First-principles data

Nb₂SnCCl₂ (P3̄m1, trigonal) / DFT-PBEsol / mass per unit volume: 5.59 g/cc / electronic DOS g(EF): 0.35 per eV per atom
Li₂WO₄·H₂O (P1, triclinic) / DFT-r2SCAN / mass per unit volume: 3.80 g/cc / cohesive energy Ec: 4.99 eV/atom